Computed values

With r2SCAN+rVV10, we obtain for KMgH<sub>3</sub> (110) deposited on Sr<sub>2</sub>Ta<sub>2</sub>O<sub>7</sub> (010) a work of separation (WoS) of 0.708 J/m2, a minimum distance across the interface d<sub>min</sub> of 2.35 Å and an interfacial dipole shift of 0.563 eV.

With r2SCAN+rVV10, we obtain for NbIr<sub>3</sub> (100) deposited on Cu<sub>2</sub>ZnGeSe<sub>4</sub> (001) a minimum distance across the interface d<sub>min</sub> of 2.55 Å and an interfacial dipole shift of 0.272 eV.

Calculations on tetragonal HfO<sub>2</sub> (001) deposited on Cr<sub>2</sub>O<sub>3</sub> (0001) with r2SCAN+rVV10 yield a work of separation (WoS) of 0.868 J/m2, a minimum distance across the interface d<sub>min</sub> of 1.94 Å and an interfacial dipole shift of 0.786 eV.

With r2SCAN+rVV10, we obtain for Au (100) deposited on MnO<sub>2</sub> (100) a minimum distance across the interface d<sub>min</sub> of 2.20 Å and an interfacial dipole shift of -2.03 eV.

With DFT-r2SCAN, we obtain for a GaN channel with an a-Al<sub>0.5</sub>B<sub>0.5</sub>O<sub>0.91</sub>N<sub>0.39</sub> dielectric (remark: a learned potential made the glass) a dielectric film density of 2.32 g/cm^3 and an electronic contribution to the insulator's dielectric constant of 2.66.

With HSE06 with r2SCAN's spin-orbit shift, we obtain for a vertical BiOCl/Mo<sub>0.25</sub>W<sub>0.75</sub>S<sub>2</sub> heterostructure of monolayers a theoretical E<sub>g</sub>(Mo<sub>0.25</sub>W<sub>0.75</sub>S<sub>2</sub>) of 2.05 eV and a theoretical E<sub>g</sub>(BiOCl) of 3.51 eV.

Calculations on the interface between Rh (111) and Hf-terminated SrHfO<sub>3</sub> (101) with r2SCAN+rVV10 (remark: this method failed a lab check: a work of adhesion's change between two substrates) yield an interfacial cleavage energy of 1.67 J/m2, a metal–substrate work of adhesion W<sub>a</sub> (not exceeding 2σ_metal) of 1.67 J/m2 and a wetting angle of 112 deg.

Calculations on Mg (0001) deposited on Cu<sub>2</sub>GeTe<sub>3</sub> (101) with r2SCAN+rVV10 yield a work of separation (WoS) of 1.03 J/m2, a minimum distance across the interface d<sub>min</sub> of 2.56 Å and a Φ(Mg) − Φ(Cu<sub>2</sub>GeTe<sub>3</sub>) of -0.725 eV.